C4H3BF2LiNO4 [No. 62] | r2SCAN+rVV10 shifted to the HSE06 gap | n (E ∥ a, λ = 589 nm) 1.53 | b-axis refractive index at 589 nm 1.46 | refractive index for 589 nm light polarised parallel to the c-axis 1.59
Pd6 Th1 Y1 [No. 123] | r2SCAN | E_form -0.95 eV atom⁻¹
Te4 Ti2 Tl1 [No. 12] | r2SCAN+rVV10 | V/N 31.1 Å^3/atom
LaFeO3 [P4mm] | r2SCAN+U shifted to the HSE06 gap | index of refraction at 589 nm for light polarized perpendicular to the c-axis 2.35 | refractive index for 589 nm light polarised parallel to the c-axis 2.34